DFT (r2SCAN) gives the Ru-Ru pair (Ru on Cu's site) in Cu (Fm-3m) (108-site supercell, 3.64 Å apart, on lattice sites 3.57 Å apart, sharing 4 host neighbours) (remark: this method missed its lab check on indium's pairs in Cu and Ag; the interaction reaches far, so further shells and periodic images may matter; may not be converged with the k-mesh) an E_b (positive if bound) of -0.013 eV.